Calculated properties

With r2SCAN, we obtain for cleavage through a sheet of Cu on Ru sites in the (0001) plane of Ru (P63/mmc) (5.26 Cu per nm² or 1 per 3 primitive cells of the plane, neutral cell, cut between atomic planes 2.13 Å apart) a cohesive stress at a rigid separation of 0.25 Å of 28.8 GPa, a cohesive stress at a rigid separation of 0.45 Å of 35.3 GPa, a cohesive stress at a rigid separation of 0.52 Å of 35.7 GPa, a cohesive stress at a rigid separation of 0.65 Å of 34.8 GPa, a cohesive stress at a rigid separation of 0.9 Å of 30.1 GPa and a cohesive stress at a rigid separation of 1.4 Å of 18.2 GPa.
Calculations on cleavage on the (100) plane of ZrO2 (P42/nmc) (tetragonal structure, cut between atomic planes 1.80 Å apart, with Zr and O outermost on both sides) with r2SCAN yield a cohesive stress at a rigid separation of 1.05 Å of 22.9 GPa, a cohesive stress at a rigid separation of 1.4 Å of 15.4 GPa, a cohesive stress at a rigid separation of 1.9 Å of 8.12 GPa, a cohesive stress at a rigid separation of 2.6 Å of 3.16 GPa and a cohesive stress at a rigid separation of 3.6 Å of 0.81 GPa.
Calculations on brittle cleavage along a (001) sheet of Ir solutes occupying Mo lattice sites in molybdenum disilicide (MoSi₂) (No. 139) (C11b-type structure, Ir coverage 2.44 nm⁻² (1 per 4 in-plane primitive cells), neutral supercell, cut across a 1.33 Å interplanar gap, both faces Si-terminated) with r2SCAN yield a cohesive stress at a rigid separation of 0.25 Å of 26.2 GPa, a cohesive stress at a rigid separation of 0.45 Å of 32.6 GPa, a cohesive stress at a rigid separation of 0.56 Å of 33.2 GPa, a cohesive stress at a rigid separation of 0.65 Å of 32.9 GPa, a cohesive stress at a rigid separation of 0.9 Å of 28.7 GPa and a cohesive stress at a rigid separation of 1.4 Å of 15.0 GPa.
With r2SCAN, we obtain for brittle cleavage along a (100) sheet of Ru solutes occupying Cu lattice sites in copper (Cu) (No. 225) (ruthenium sheet concentration 3.92/nm², equivalent to 1 in every 4 primitive planar cells, neutral supercell, split at an interlayer distance of 1.79 Å) a cohesive stress at a rigid separation of 0.25 Å of 19.9 GPa, a cohesive stress at a rigid separation of 0.45 Å of 25.6 GPa, a cohesive stress at a rigid separation of 0.56 Å of 26.1 GPa, a cohesive stress at a rigid separation of 0.65 Å of 25.8 GPa, a cohesive stress at a rigid separation of 0.9 Å of 22.7 GPa and a cohesive stress at a rigid separation of 1.4 Å of 13.8 GPa.
Calculations on brittle cleavage along a (100) sheet of V solutes occupying Mo lattice sites in molybdenum (Mo) (No. 229) (vanadium sheet concentration 2.52/nm², equivalent to 1 in every 4 primitive planar cells, neutral supercell, split at an interlayer distance of 1.58 Å) with r2SCAN (remark: r2SCAN probably overstates the clean faces' magnetism) yield a cohesive stress at a rigid separation of 0.25 Å of 32.1 GPa, a cohesive stress at a rigid separation of 0.45 Å of 41.8 GPa, a cohesive stress at a rigid separation of 0.59 Å of 43.2 GPa, a cohesive stress at a rigid separation of 0.65 Å of 43.0 GPa, a cohesive stress at a rigid separation of 0.9 Å of 39.6 GPa and a cohesive stress at a rigid separation of 1.4 Å of 27.0 GPa.
Calculations on (100) cleavage of iridium oxide (IrO₂) (No. 136) (rutile form, two oxygen-terminated surfaces, layer spacing at the cut 0.53 Å before cleavage) with r2SCAN (remark: r2SCAN probably overstates the clean faces' magnetism) yield a cohesive stress at a rigid separation of 0.15 Å of 25.5 GPa, a cohesive stress at a rigid separation of 0.3 Å of 38.5 GPa, a cohesive stress at a rigid separation of 0.45 Å of 42.9 GPa, a cohesive stress at a rigid separation of 0.6 Å of 41.8 GPa, a cohesive stress at a rigid separation of 0.8 Å of 35.8 GPa and a cohesive stress at a rigid separation of 1.05 Å of 26.3 GPa.
Calculations on cleavage on the (101) plane of TiO2 (I41/amd) (anatase structure, cut between atomic planes 1.18 Å apart, with O outermost on both sides) with r2SCAN yield a cohesive stress at a rigid separation of 1.05 Å of 12.5 GPa, a cohesive stress at a rigid separation of 1.4 Å of 7.24 GPa, a cohesive stress at a rigid separation of 1.9 Å of 3.29 GPa, a cohesive stress at a rigid separation of 2.6 Å of 1.13 GPa and a cohesive stress at a rigid separation of 3.6 Å of 0.23 GPa.
Calculations on brittle cleavage along a (111) sheet of Ge solutes occupying Si lattice sites in silicon (Si) (No. 227) (germanium sheet concentration 3.9/nm², equivalent to 1 in every 2 primitive planar cells, neutral supercell, split at an interlayer distance of 2.36 Å) with r2SCAN yield a cohesive stress at a rigid separation of 2.2 Å of 2.59 GPa.
With r2SCAN, we obtain for cleavage on the (0001) plane of NbSi2 (P6222) (C40 structure, cut between atomic planes 2.19 Å apart, with Nb and Si outermost on both sides) (remark: r2SCAN probably overstates the clean faces' magnetism) a cohesive stress at a rigid separation of 0.15 Å of 20.6 GPa, a cohesive stress at a rigid separation of 0.3 Å of 31.8 GPa, a cohesive stress at a rigid separation of 0.45 Å of 36.4 GPa, a cohesive stress at a rigid separation of 0.54 Å of 37.0 GPa, a cohesive stress at a rigid separation of 0.6 Å of 36.8 GPa and a cohesive stress at a rigid separation of 0.8 Å of 33.8 GPa.
With r2SCAN, we obtain for cleavage on the (100) plane of BN (F-43m) (cut between atomic planes 0.90 Å apart, with B outermost on one side and N on the other) a cohesive stress at a rigid separation of 0.15 Å of 86.7 GPa, a cohesive stress at a rigid separation of 0.3 Å of 145.5 GPa, a cohesive stress at a rigid separation of 0.45 Å of 178.3 GPa, a cohesive stress at a rigid separation of 0.55 Å of 187.9 GPa, a cohesive stress at a rigid separation of 0.6 Å of 184.4 GPa and a cohesive stress at a rigid separation of 0.8 Å of 142.5 GPa.
With r2SCAN, we obtain for cleavage on the (010) plane of Si2N2O (Cmc21) (sinoite structure, axes c < b < a, cut between atomic planes 1.37 Å apart, with N outermost on both sides) a cohesive stress at a rigid separation of 0.15 Å of 31.8 GPa, a cohesive stress at a rigid separation of 0.3 Å of 46.3 GPa, a cohesive stress at a rigid separation of 0.45 Å of 50.7 GPa, a cohesive stress at a rigid separation of 0.6 Å of 49.6 GPa, a cohesive stress at a rigid separation of 0.8 Å of 43.6 GPa and a cohesive stress at a rigid separation of 1.05 Å of 33.6 GPa.
With r2SCAN, we obtain for brittle cleavage along a (111) sheet of P solutes occupying Si lattice sites in cobalt disilicide (CoSi₂) (No. 225) (fluorite-type structure, 2.05 P per nm² (1 per 4 primitive surface cells), charge-neutral cell, cleaved between atomic planes 1.53 Å apart, Si-terminated on both sides) a cohesive stress at a rigid separation of 0.25 Å of 26.7 GPa, a cohesive stress at a rigid separation of 0.4 Å of 29.4 GPa, a cohesive stress at a rigid separation of 0.45 Å of 29.2 GPa, a cohesive stress at a rigid separation of 0.65 Å of 26.0 GPa, a cohesive stress at a rigid separation of 0.9 Å of 20.0 GPa and a cohesive stress at a rigid separation of 1.4 Å of 6.95 GPa.